Calculated properties

crystal & system & method & minimum Co–O_carboxyl bond distance [Å] & maximum bond length d(Co–O) to the ligand's carboxyl oxygen [Å] & Co–N(amine) bond length [Å] \\
\hline
[Co(C$_{10}$H$_{12}$N$_2$O$_8$)]⁻ in aqueous solution & octahedral, singlet, ligand bound by 2 amine N and 4 carboxyl O; ligand, in any protonation state: ethylenediaminetetraacetate & B3LYP-D4/C-PCM with no outer waters & 1.902 & 1.935 & 1.950 \\